r2SCAN+DMFT at 600 K with a fixed double counting, paramagnetic run on Nb6Mn6Ge4BAs (P-62m), double counting: fixed, bands: r2scan, kelvin: 600 finished: paramagnetic DMFT band gap = 0.0 eV, maximum single-axis long-lived local moment of the paramagnetic phase from DMFT = 0.89 μB, maximum instantaneous local moment along a single axis (DMFT) = 2.21 μB